Formula & Case & Method & Remark & Result \\
\hline
bare Ru(0001) & reaction HfCp2Me2 → Hf(C5H5)Me2* + C5H5* (HfCp2Me2 = bis(cyclopentadienyl)dimethylhafnium) at a full inhibitor layer of butanethiol (bound by BuSH → C4H9S* + ½ H2; 5.7 per nm²), 1.57 nm² cell & rev-vdW-DF2//r2SCAN+rVV10 & not checked against measurements; a surface atom is drawn up, over an unknown barrier; from a constrained structure, not a true saddle & apparent activation energy relative to the separated reactants 6.39 eV; activation energy E$_{a}$ referenced to the adsorbed state 6.87 eV \\
amorphous SiO$_{2}$ surface with an OH density of 4.1 nm⁻² & reaction O-[C3H9Si]* + Ni(dmap)2 → O-Ni(dmap)* + [C3H9Si]dmap (Ni(dmap)2 = bis(1-dimethylamino-2-propoxo)nickel) at a full inhibitor layer of (dimethylamino)trimethylsilane (bound by SiMe3(NMe2) + H* → SiC3H9* + C2H7N; 2.8 per nm²), A = 1.45 nm² per cell & ωB97M-V//r2SCAN+rVV10 & not checked against measurements; a higher saddle may lie on the way; one patch of a glass that a learned potential made; the slab has a lower form & apparent activation energy relative to the separated reactants 1.52 eV \\
bare (100) face of TiN & reaction Ru(tmm)(CO)3 → Ru(tmm)(CO)2* + CO* (Ru(tmm)(CO)3 = tricarbonyl(trimethylenemethane)ruthenium) at a full inhibitor layer of p-toluidine (bound by toluidine → C7H8N* + ½ H2; 5.6 per nm²), A = 1.78 nm² per cell & optB88-vdW//r2SCAN+rVV10 & not checked against measurements; a surface atom is drawn up, over an unknown barrier; from a constrained structure, not a true saddle; its electronic state is in doubt & apparent activation energy relative to the separated reactants 6.13 eV; activation energy E$_{a}$ referenced to the adsorbed state 6.60 eV; transition-state destabilization by the inhibitor (positive if raised), inhibited minus uninhibited surface at their respective best sites 6.70 eV \\
amorphous Al2O3 with 7.2 OH per nm² & reaction O-[C3H9Si]* + MoO2(acac)2 → O-MoO(acac)2(O[C3H9Si])* (MoO2(acac)2 = bis(acetylacetonato)dioxomolybdenum) at a full inhibitor layer of (dimethylamino)trimethylsilane (bound by SiMe3(NMe2) + H* → SiC3H9* + C2H7N; 2.7 per nm²), 1.11 nm² cell & rev-vdW-DF2//r2SCAN+rVV10 & not checked against measurements; one patch of a glass that a learned potential made; the slab has a lower form & apparent activation energy relative to the separated reactants 1.13 eV; activation energy E$_{a}$ referenced to the adsorbed state 1.88 eV; reaction energy from the separated reactants to the adsorbed products 0.46 eV \\
amorphous Ta2O5 with 4.7 OH per nm², carrying the product of O-H* + Ru(acac)3 → O-Ru(acac)2* + Hacac & reaction Ru(acac)2* + H2 → RuH(acac)* + Hacac, A = 1.27 nm² per cell & HSE06-D3(BJ)//r2SCAN+rVV10 & not checked against measurements; a higher saddle may lie on the way; a structure isn't fully relaxed; an unconfirmed saddle; one patch of a glass that a learned potential made; the slab has a lower form & apparent activation energy relative to the separated reactants 0.69 eV \\
bare W(110) slab & reaction [C6H5N]H* + Ta(NtBu)(NMe2)3 → [C6H5N]Ta(NtBu)(NMe2)2* + HNMe2 (Ta(NtBu)(NMe2)3 = (tert-butylimido)tris(dimethylamido)tantalum) at a full inhibitor layer of aniline (bound by aniline → C6H6N* + ½ H2; 2.7 per nm²), less one molecule per cell,, A = 1.48 nm² per cell & rev-vdW-DF2//r2SCAN+rVV10 & not checked against measurements; from a constrained structure, not a true saddle; its electronic state is in doubt & apparent activation energy relative to the separated reactants -0.27 eV; activation energy E$_{a}$ referenced to the adsorbed state 0.74 eV \\
hydroxyl-covered hexagonal La$_{2}$O$_{3}$(0001) (OH coverage 10.0 nm⁻²) & reaction [C4H9S]* + MoO2Cl2 → Cl* + [C4H9S]MoO2Cl at a full inhibitor layer of butanethiol (bound by BuSH + OH* → C4H9S* + H2O; 5.8 per nm²), A = 1.20 nm² per cell & r2SCAN+rVV10 & not checked against measurements; from a constrained structure, not a true saddle; the constraint may raise the top; the slab has a lower form; the surface has many forms, and lower ones may exist & apparent activation energy relative to the separated reactants 0.81 eV; activation energy E$_{a}$ referenced to the adsorbed state 1.13 eV \\
bare WC(0001), W termination & reaction Hf(NMe2)4 → Hf(NMe2)3* + NMe2* (Hf(NMe2)4 = tetrakis(dimethylamido)hafnium) at a full inhibitor layer of aniline (bound by aniline → C6H6N* + ½ H2; 3.4 per nm²), A = 0.88 nm² per cell & rev-vdW-DF2//r2SCAN+rVV10 & not checked against measurements; from a constrained structure, not a true saddle; the layer has a lower form & apparent activation energy relative to the separated reactants 5.80 eV; transition-state destabilization by the inhibitor (positive if raised), inhibited minus uninhibited surface at their respective best sites 8.42 eV \\
bare Cu(111) & reaction [C7H7N]H* + Ru(EtCp)2 → [C7H7N]Ru(EtCp)* + EtCpH (Ru(EtCp)2 = bis(ethylcyclopentadienyl)ruthenium) at a full inhibitor layer of p-toluidine (bound by toluidine → C7H8N* + ½ H2; 4.0 per nm²), less one molecule per cell,, 1.48 nm² cell & optB88-vdW//r2SCAN+rVV10 & not checked against measurements; a lower path may exist; a spectator ligand has slipped on or left its metal & apparent activation energy relative to the separated reactants 1.34 eV; activation energy E$_{a}$ referenced to the adsorbed state 2.36 eV \\
bare Mo(110) & reaction MoCl5 → MoCl4* + Cl* at a full inhibitor layer of butyltrihydroxysilane (bound by Si(nBu)(OH)3 → SiC4H11O3* + ½ H2; 5.2 per nm²), 1.54 nm² cell & optB88-vdW//r2SCAN+rVV10 & not checked against measurements; includes a rearrangement of the surface; the inhibitors move aside, over an unknown barrier; the reference layer relaxed to a lower form; the top may be a constrained point on the way into the layer & apparent activation energy relative to the separated reactants 1.75 eV \\
amorphous TiO$_{2}$ surface with an OH density of 4.1 nm⁻² & reaction Mo(C6H6)2 → Mo(C6H6)* + C6H6, A = 1.46 nm² per cell & optB88-vdW//r2SCAN+rVV10 & r2SCAN+rVV10 missed its lab check on barriers; a lower path may exist; a spin crossing wasn't calculated; a structure isn't fully relaxed; one patch of a glass that a learned potential made; the saddle covers only part of the step; the saddle may be that of another motion & apparent activation energy relative to the separated reactants -0.36 eV \\
amorphous MoO$_{3}$ with 4.1 OH/nm² (model of the native oxide on Mo) & reaction O-[C6H11]* + Hf(NMe2)4 → O-Hf(NMe2)3* + [C6H11]NMe2 (Hf(NMe2)4 = tetrakis(dimethylamido)hafnium) at a full inhibitor layer of 3-hexyne (bound by hexyne + H* → C6H11*; 2.7 per nm²), less one molecule per cell,, A = 1.46 nm² per cell & rev-vdW-DF2//r2SCAN+rVV10 & not checked against measurements; from a constrained structure, not a true saddle; its electronic state is in doubt; one patch of a glass that a learned potential made & apparent activation energy relative to the separated reactants 0.46 eV; activation energy E$_{a}$ referenced to the adsorbed state 1.40 eV \\
amorphous HfO2 with 6.7 OH per nm² & reaction O-H* + HfCl4 → O-HfCl3* + HCl at a full inhibitor layer of pinacolborane (bound by HBpin + H* → BC6H12O2* + H2; 3.3 per nm²), less one molecule per cell,, 1.19 nm² cell & rev-vdW-DF2//r2SCAN+rVV10 & not checked against measurements; one patch of a glass that a learned potential made; the top may be a constrained point on the way into the layer & apparent activation energy relative to the separated reactants -0.25 eV; transition-state destabilization by the inhibitor (positive if raised), inhibited minus uninhibited surface at their respective best sites 1.06 eV \\
bare Pt(111) slab & reaction Ru(tmm)(CO)3 → Ru(tmm)(CO)2* + CO* (Ru(tmm)(CO)3 = tricarbonyl(trimethylenemethane)ruthenium) at a full inhibitor layer of butylphosphonic acid (bound by BuPO3H2 → PC4H10O3* + ½ H2; 4.8 per nm²), less one molecule per cell,, A = 1.67 nm² per cell & optB88-vdW//r2SCAN+rVV10 & not checked against measurements; the reference layer relaxed to a lower form; the top may be a constrained point on the way into the layer & apparent activation energy relative to the separated reactants 1.38 eV; transition-state destabilization by the inhibitor (positive if raised), inhibited minus uninhibited surface at their respective best sites 4.41 eV \\
unpassivated (010)-oriented NiSi (Pnma axes, with b the smallest lattice constant) & reaction [C4H9S]* + Ru(tmm)(CO)3 → [C4H9S]Ru(tmm)(CO)2* + CO (Ru(tmm)(CO)3 = tricarbonyl(trimethylenemethane)ruthenium) at a full inhibitor layer of butanethiol (bound by BuSH → C4H9S* + H*; 4.4 per nm²), A = 1.13 nm² per cell & optB88-vdW//r2SCAN+rVV10 & not checked against measurements; a higher saddle may lie on the way; from a constrained structure, not a true saddle; the slab has a lower form & apparent activation energy relative to the separated reactants 2.10 eV; activation energy E$_{a}$ referenced to the adsorbed state 2.86 eV \\
bare TiC(100) & reaction Ru(EtCp)2 → C14H17Ru* + H* (by C-H scission; Ru(EtCp)2 = bis(ethylcyclopentadienyl)ruthenium) at a full inhibitor layer of butanethiol (bound by BuSH → C4H9S* + H*; 2.5 per nm²), 1.21 nm² cell & optB88-vdW//r2SCAN+rVV10 & not checked against measurements; an unconfirmed saddle & apparent activation energy relative to the separated reactants 1.22 eV; activation energy E$_{a}$ referenced to the adsorbed state 2.50 eV; transition-state destabilization by the inhibitor (positive if raised), inhibited minus uninhibited surface at their respective best sites 0.57 eV \\
bare CoSi2(111), ending in a Si-Co-Si trilayer & reaction Ru(tmm)(CO)3 → Ru(tmm)(CO)2* + CO* (with further changes of bonds; Ru(tmm)(CO)3 = tricarbonyl(trimethylenemethane)ruthenium), 1.10 nm² cell & optB88-vdW//r2SCAN+rVV10 & r2SCAN+rVV10 missed its lab check on barriers; a higher saddle may lie on the way; a lower path may exist & apparent activation energy relative to the separated reactants -1.41 eV \\
bare c-TaN(100) (distorted) & reaction Mo(PhEt)2 → C16H19Mo* + H* (by C-H scission, on the surface's metal atoms; Mo(PhEt)2 = bis(ethylbenzene)molybdenum), A = 1.54 nm² per cell & rev-vdW-DF2//r2SCAN+rVV10 & r2SCAN+rVV10 missed its lab check on barriers; a higher saddle may lie on the way; a structure isn't fully relaxed; its electronic state is in doubt; the ideal slab's distortion is peculiar to this cell & apparent activation energy relative to the separated reactants -0.65 eV \\
amorphous Si$_{3}$N$_{4}$ with surface densities of 4.3 NH$_{2}$ and 4.3 NH per nm² & reaction [C9H21NO3Si]H* + Hf(NMe2)4 → [C9H21NO3Si]Hf(NMe2)3* + HNMe2 (Hf(NMe2)4 = tetrakis(dimethylamido)hafnium) at a full inhibitor layer of (3-aminopropyl)triethoxysilane (bound by APTES → SiC9H22NO3* + H*; 1.7 per nm²), A = 1.16 nm² per cell & ωB97M-V//r2SCAN+rVV10 & not checked against measurements; an unconfirmed saddle; its edge-sharing tetrahedra may be unusually reactive; one patch of a glass that a learned potential made; the reference layer relaxed to a lower form; the slab has a lower form & apparent activation energy relative to the separated reactants -0.41 eV; activation energy E$_{a}$ referenced to the adsorbed state 0.67 eV \\
bare TiSi$_{2}$ (C54) (001) & reaction MoCl5 → MoCl4* + Cl* at a full inhibitor layer of bis(dimethylamino)dimethylsilane (bound by SiMe2(NMe2)2 → SiC4H12N* + C2H6N*; 1.3 per nm²), A = 1.57 nm² per cell & optB88-vdW//r2SCAN+rVV10 & not checked against measurements; from a constrained structure, not a true saddle; the inhibitors move aside, over an unknown barrier; the slab has a lower form & apparent activation energy relative to the separated reactants -5.30 eV; activation energy E$_{a}$ referenced to the adsorbed state 0.19 eV; transition-state destabilization by the inhibitor (positive if raised), inhibited minus uninhibited surface at their respective best sites 1.50 eV \\
wurtzite-type CoO(0001) surface with a bridging OH coverage of 5.7 nm⁻² (model of the native oxide of Co) & reaction O-H* + Hf(NMe2)4 → O-Hf(NMe2)3* + HNMe2 (Hf(NMe2)4 = tetrakis(dimethylamido)hafnium) at a full inhibitor layer of butylphosphonic acid (bound by BuPO3H2 → PC4H10O3* + H*; 2.8 per nm²), less one molecule per cell,, A = 1.40 nm² per cell & r2SCAN+rVV10 & not checked against measurements; from a constrained structure, not a true saddle; the true top may be higher & apparent activation energy relative to the separated reactants -0.84 eV \\